Simulation summary

crystal; symmetry; method; result
SrPt2Zn3; P6/mmm; DFT (r2SCAN); "electrons per atom (filled shells, Pt 5d) 9.4; band centre from the Fermi level (filled shells, Pt 5d) -3.45 eV; electrons per atom (filled shells, Zn 3d) 10; band centre from the Fermi level (filled shells, Zn 3d) -7.60 eV"
C4H14Br4N2Pb; P-1; r2SCAN+rVV10; "electrons per atom (filled shells, Pb 6p) 1.2; band centre from the valence band top (filled shells, Pb 6p) -2.78 eV; electrons per atom (filled shells, C 2p) 3.0; band centre from the valence band top (filled shells, C 2p) -5.47 eV; electrons per atom (filled shells, Br 4p) 5.5; band centre from the valence band top (filled shells, Br 4p) -1.75 eV"
HfCr2Al5; I4/mmm; DFT (r2SCAN); "electrons per atom (filled shells, Hf 5d) 3.5; band centre from the Fermi level (filled shells, Hf 5d) -2.63 eV; electrons per atom (filled shells, Cr 3d) 5.1; band centre from the Fermi level (filled shells, Cr 3d) -2.35 eV; electrons per atom (filled shells, Al 3p) 2.2; band centre from the Fermi level (filled shells, Al 3p) -3.80 eV"
La2Ni2Al; Cmmm; DFT (r2SCAN); "electrons per atom (filled shells, La 5d) 2.4; band centre from the Fermi level (filled shells, La 5d) -2.20 eV; electrons per atom (filled shells, La 4f) 0.2; band centre from the Fermi level (filled shells, La 4f) -1.47 eV; electrons per atom (filled shells, Ni 3d) 8.9; band centre from the Fermi level (filled shells, Ni 3d) -1.82 eV"
cerium platinum silicide (Ce2Pt7Si4); Pnma; DFT (r2SCAN); "electrons per atom (filled shells, Ce 5d) 2.2; band centre from the Fermi level (filled shells, Ce 5d) -3.24 eV; electrons per atom (filled shells, Ce 4f) 1.2; band centre from the Fermi level (filled shells, Ce 4f) -0.42 eV; electrons per atom (filled shells, Pt 5d) 8.9; band centre from the Fermi level (filled shells, Pt 5d) -4.08 eV"
intermetallic Ca2Pt4ZnSn3; P-4m2; DFT (r2SCAN); "electrons per atom (filled shells, Sn 5p) 3.1; band centre from the Fermi level (filled shells, Sn 5p) -3.52 eV"
intermetallic La12MgAl3; P4/mmm; DFT (r2SCAN); "electrons per atom (filled shells, La 5d) 2.4; band centre from the Fermi level (filled shells, La 5d) -1.03 eV; electrons per atom (filled shells, La 4f) 0.1; band centre from the Fermi level (filled shells, La 4f) -0.74 eV; electrons per atom (filled shells, Al 3p) 2.1; band centre from the Fermi level (filled shells, Al 3p) -1.20 eV"
Hf5IrZn4; P4/mmm; DFT (r2SCAN); "electrons per atom (filled shells, Hf 5d) 3.4; band centre from the Fermi level (filled shells, Hf 5d) -2.44 eV; electrons per atom (filled shells, Ir 5d) 8.0; band centre from the Fermi level (filled shells, Ir 5d) -3.65 eV; electrons per atom (filled shells, Zn 3d) 9.9; band centre from the Fermi level (filled shells, Zn 3d) -7.62 eV"
cesium silver telluride (CsAgTe3); C2/c; r2SCAN+rVV10; "electrons per atom (filled shells, Te 5p) 4.4; band centre from the valence band top (filled shells, Te 5p) -2.37 eV"
Gd2CuZnAs2O2; P-4m2; DFT (r2SCAN); "electrons per atom (filled shells, Zn 3d) 10; band centre from the Fermi level (filled shells, Zn 3d) -7.24 eV; electrons per atom (filled shells, As 4s) 1.7; band centre from the Fermi level (filled shells, As 4s) -10.79 eV; electrons per atom (filled shells, As 4p) 4.2; band centre from the Fermi level (filled shells, As 4p) -2.61 eV"
Cs2Sb2Se5; P-1; r2SCAN+rVV10; "electrons per atom (filled shells, Cs 5p) 6.0; band centre from the valence band top (filled shells, Cs 5p) -8.35 eV; electrons per atom (filled shells, Sb 5s) 1.8; band centre from the valence band top (filled shells, Sb 5s) -8.69 eV; electrons per atom (filled shells, Sb 5p) 2.6; electrons per atom (filled shells, Se 4p) 4.6"
barium magnesium zinc silicide (Ba2MgZn3Si4); P-4m2; DFT (r2SCAN); "electrons per atom (filled shells, Ba 5p) 6.0; band centre from the Fermi level (filled shells, Ba 5p) -13.31 eV; electrons per atom (filled shells, Zn 3d) 10; band centre from the Fermi level (filled shells, Zn 3d) -7.45 eV; electrons per atom (filled shells, Si 3p) 3.8; band centre from the Fermi level (filled shells, Si 3p) -2.33 eV"
AcMnGeO5; C2/c; r2SCAN+U; "electrons per atom (filled shells, Mn 3d) 4.9; band centre from the valence band top (filled shells, Mn 3d) -3.00 eV; electrons per atom (filled shells, Ac 6d) 1.0; band centre from the valence band top (filled shells, Ac 6d) -3.11 eV; electrons per atom (filled shells, Ac 5f) 0.4; band centre from the valence band top (filled shells, Ac 5f) -2.64 eV"
C17H16ClN2O2P; P-1; r2SCAN+rVV10; "electrons per atom (filled shells, C 2p) 2.8; band centre from the valence band top (filled shells, C 2p) -4.81 eV; electrons per atom (filled shells, H 1s) 0.6; band centre from the valence band top (filled shells, H 1s) -6.18 eV; electrons per atom (filled shells, P 3p) 1.6; band centre from the valence band top (filled shells, P 3p) -5.40 eV"
barium zinc bismuth arsenide (Ba2ZnBiAs); P21/m; r2SCAN+rVV10; "electrons per atom (filled shells, Ba 5p) 6.0; band centre from the valence band top (filled shells, Ba 5p) -13.66 eV; electrons per atom (filled shells, Zn 3d) 10; band centre from the valence band top (filled shells, Zn 3d) -7.36 eV; electrons per atom (filled shells, Bi 6s) 1.9; band centre from the valence band top (filled shells, Bi 6s) -10.50 eV"
intermetallic NiIr3; Cmmm; DFT (r2SCAN); "electrons per atom (filled shells, Ni 3d) 8.7; band centre from the Fermi level (filled shells, Ni 3d) -2.34 eV; electrons per atom (filled shells, Ir 5d) 7.9; band centre from the Fermi level (filled shells, Ir 5d) -3.69 eV"